| formula | symmetry | functional | remark | result |
|---|---|---|---|---|
| ordered Ta0.5Nb0.5Si2(11-22) | P6222 | BEEF-vdW, on RPBE's structures | - | H adsorption energy (BEEF-vdW) -0.27 eV |
| LiCaZnAlO4 | I-4 | r2SCAN meta-GGA | - | crystal density 3.76 g/cm³; energy relative to competing phases 49 meV atom⁻¹; cohesive energy (E_coh) 5.16 eV per atom |
| Hf6CN2 | P-31m | r2SCAN meta-GGA | - | shear modulus G 75 GPa; elastic modulus 197 GPa |
| Cs2Sc4O7 | C2/m | r²SCAN+rVV10 | - | B0 88 GPa |
| wurtzite beryllium telluride | P63mc | r2SCAN meta-GGA | - | atomic volume 22.6 Å³ per atom |
| MgSn(CO3)2 | R-3 | HSE06 hybrid DFT | - | magnetization M 0.00 μB per atom |
| Hf7Zr8WO32 | I-42m | r2SCAN meta-GGA | the magnetic order is undecided | magnetization M 0.04 μB per atom |
| Cd3Ga2S6 | Fdd2 | r2SCAN meta-GGA | - | formation energy -0.80 eV per atom |